Calculated properties

Q: What does GGA-PBEsol give for the band of the umbrella of CH3 bonded to Si (3 modes per cell) at the reacting site after the step O-H* + SiMe3(NMe2) → O-SiMe3* + HNMe2 on OH/H-terminated AlN(10$\bar{1}$0) (one OH on each surface Al, one H on each surface N) (0.9 nm² cell) (remark: the product may have lower forms)?
A: The intensity-weighted average harmonic wavenumber is 1199 cm⁻¹.

Q: What does r2SCAN+rVV10 give for a gain peak (mostly the Si-H stretch of SiH3 bonded to Si; the highest in wavenumber of 3 such) in the infrared difference spectrum (after less before, reacting groups only, field normal to the surface, 20 cm-1 line width) of the step Si2H6(g) → Si2H5* + H* (at neighbouring atoms of two dimers in one row (bare Si and bare Ge)) on clean Si(001)-2×1 (2.4 nm² cell) (remark: the product may have lower forms)?
A: The harmonic frequency ω is 2221 cm⁻¹.

Task: estimate the GGA-PBEsol result for the band of the Si-O stretch of O bonded to three Al and Si (mixed with the symmetric Al-O stretch of O bonded to three Al and Si; one mode per cell) at the reacting site after the step SiMe3(NMe2) → SiMe3* + NMe2* on bare α-Al2O3(0001) (1.4 nm² cell) (remark: such values missed their lab check in r2SCAN+rVV10; other bonds also changed, which the equation doesn't show; the product may have lower forms; less sure, as it couples to atoms that were held).
Answer: harmonic frequency ω 685 cm⁻¹

Q: What does r2SCAN+rVV10 give for the band of the Mo-O stretch of O bonded to Mo (one mode per cell) at the reacting site after the step O-H* + MoO2Cl2 → O-MoO2Cl* + HCl on a-HfO$_{2}$ terminated by OH at an areal density of 6.7 nm⁻² (1.2 nm² cell) (remark: such values missed their lab check in r2SCAN+rVV10; one small patch, and a learned potential made the glass; the product may have lower forms)?
A: The harmonic frequency ω is 1017 cm⁻¹ and the harmonic vibrational frequency upon H-to-D isotopic substitution is 1017 cm⁻¹.

Task: estimate the GGA-PBEsol result for the band of the bend of OH bonded to Hf (mixed with the torsion of OH bonded to Si; one mode per cell) at the reacting site after the step Hf-O-H* + HfCl4 → Hf-O-HfCl3* + HCl (earlier: HfCl4 binds at O-H and loses Cl as HCl, then H2O replaces the grafted group's Cl with OH, releasing HCl (three times)) on hydroxylated α-cristobalite SiO$_{2}$(101) (single silanols, 4.9 OH/nm²) (1.6 nm² cell) (remark: such values missed their lab check in r2SCAN+rVV10; the product may have lower forms).
Answer: harmonic frequency ω 490 cm⁻¹

Task: estimate the r2SCAN+rVV10 result for the band of the bend of OH bonded to Ga and In (mixed with the bend of OH bonded to two Zn; the 3rd highest in wavenumber of 3 such; one mode per cell) at the reacting site after the step O-H* + AlMe3 → O-AlMe2* + CH4 on a-InGaZnO$_{4}$ terminated by OH at an areal density of 6.9 nm⁻² (1.2 nm² cell) (remark: such values missed their lab check in r2SCAN+rVV10; one small patch, and a learned potential made the glass; the product may have lower forms).
Answer: harmonic frequency ω 715 cm⁻¹ and harmonic vibrational frequency upon H-to-D isotopic substitution 523 cm⁻¹

Task: estimate the GGA-PBEsol result for a complex of substitutional silicon and oxygen at an interstitial site ($\mathrm{Si_{Ge}}$–$\mathrm{O_{i}}$) in diamond-cubic Ge (at the measured lattice, charge 0, Cs symmetry, local vibrational mode: the 3rd highest of 4, mainly a stretch of Ge-Si).
Answer: harmonic frequency calculated in the 64-atom host supercell with one k-point 404 cm⁻¹

Task: estimate the RPBE at r2SCAN's lattice result for Si on Al's site next to Si on Al's site in zinc-blende AlAs (F-43m) (charge 0, Cs symmetry, local vibrational mode: the 3rd highest of 6 found about its light atoms, mostly of atoms other than the defect's Si and Si, in a phonon gap) (remark: its lab check passed, but had no case like this; the defect has a further local mode, which wasn't calculated).
Answer: harmonic frequency calculated in the 64-atom host supercell with one k-point 322 cm⁻¹

Task: estimate the PBEsol at r2SCAN's lattice result for a complex of sodium replacing cadmium and hydrogen at an interstitial site ($\mathrm{Na_{Cd}}$–$\mathrm{H_{i}}$) in zinc-blende CdTe (F$\bar{4}$3m) (charge 0, C3v symmetry, local vibrational mode: the highest of 4, mainly a stretch of Te-H).
Answer: harmonic frequency calculated in the 64-atom host supercell with one k-point 1990 cm⁻¹

Q: What does PBEsol at r2SCAN's lattice give for a complex of hydrogen at an interstitial site and hydrogen at an interstitial site ($\mathrm{H_{i}}$–$\mathrm{H_{i}}$) in CuAu-I ordered GaInAs$_{2}$ (P$\bar{4}$m2) (In and Ga in alternate (001) planes (the real alloy is mostly random), charge 0, Cs symmetry, local vibrational mode: the 3rd highest of 4, mainly a rattling of the whole H2 molecule)?
A: The harmonic frequency calculated in the 64-atom host supercell with one k-point is 623 cm⁻¹.

Q: What does r²SCAN give for C on S's site next to Cl on S's site in 2H-MoS2 (P63/mmc) (2H polytype, at the measured lattice, charge +1, C3v symmetry, local vibrational mode: the highest of 2)?
A: The harmonic frequency ω is 639 cm⁻¹ and the ω$_{harm}$ (¹²C → ¹³C at the defect's C) is 617 cm⁻¹.

Q: What does r2SCAN+rVV10 give for the band of the Ga-N stretch of N bonded to three Ga and Hf (mixed with the symmetric Hf-N stretch of N bonded to three Ga and Hf; the higher in wavenumber of 2 such; one mode per cell) at the reacting site after the step HfCl4 → HfCl3* + Cl* on adsorbate-free GaN(10$\bar{1}$0) (1.0 nm² cell) (remark: the product may have lower forms)?
A: The harmonic frequency ω is 525 cm⁻¹.

Task: estimate the r²SCAN result for C on S's site next to a vacancy of W in 2H-WS2 (P63/mmc) (2H polytype, at the measured lattice, charge 0, C1 symmetry, local vibrational mode: the 4th highest of 6, mostly of atoms other than the defect's C) (remark: may lie within the host's longitudinal optical band).
Answer: harmonic frequency ω 456 cm⁻¹

Task: estimate the r²SCAN result for a complex of niobium replacing tungsten and phosphorus replacing selenium (NbW–PSe) in 2H-WSe$_{2}$ (2H polytype, at the measured lattice, charge 0, Cs symmetry, local vibrational mode: the highest of 3).
Answer: harmonic frequency ω 379 cm⁻¹

Task: estimate the r2SCAN+rVV10 result for a loss peak (mostly the Si-H stretch of SiH bonded to three Ru) in the infrared difference spectrum (after less before, reacting groups only, field normal to the surface, 20 cm-1 line width) of the step SiH3* → SiH2* + H* (earlier: SiH4 dissociates at its bond to H) on bare Ru(0001) (1.0 nm² cell) (remark: such values missed their lab check in r2SCAN+rVV10; other bonds also changed, which the equation doesn't show; the product may have lower forms).
Answer: harmonic frequency ω 2210 cm⁻¹

Task: estimate the r2SCAN+rVV10 result for the band of the wag of NH2 bonded to Hf and Si (the 3rd highest in wavenumber of 3 such; one mode per cell) at the reacting site before the step N-H* + N-HfCl3* → (N)2HfCl2* + HCl (earlier: HfCl4 binds at N-H and loses Cl as HCl) on β-Si$_{3}$N$_{4}$(0001) covered with NH$_{2}$ (6.0 nm⁻²) and NH (6.0 nm⁻²) (1.5 nm² cell) (remark: such values missed their lab check in r2SCAN+rVV10; less sure, as it couples to atoms that were held).
Answer: harmonic frequency ω 741 cm⁻¹ and harmonic vibrational frequency upon H-to-D isotopic substitution 565 cm⁻¹